First-principles data

| formula | symmetry | functional | result |
|---|---|---|---|
| CsNa2SbSeS3 | Cm, monoclinic | DFT-r2SCAN | mean distance from Se to its nearest neighbour 2.483 Å; mean distance from S to its nearest neighbour 2.345 Å |
| FrRbSeS3 | Cm, monoclinic | DFT-PBEsol | mean distance from Se to its nearest neighbour 2.186 Å; mean distance from S to its nearest neighbour 2.084 Å |
| Ba2Mg2SeS3 | Pmm2, orthorhombic | DFT-HSE06 | mean distance from Se to its nearest neighbour 2.595 Å |
| Ag2Hg2P2Se5S3 | P1 | DFT-r2SCAN | mean distance from Se to its nearest neighbour 2.229 Å |
| Si2Sb2TeSe5 | P1, triclinic | r2SCAN+D3(BJ) | mean distance from Se to its nearest neighbour 2.288 Å |
| Cs2SrSn2Se3S | Cm, monoclinic | DFT-HSE06 | mean distance from Se to its nearest neighbour 2.679 Å; mean distance from S to its nearest neighbour 2.680 Å |
| ZnC4H4Se3S | P1, triclinic | DFT-r2SCAN | mean distance from Se to its nearest neighbour 1.833 Å |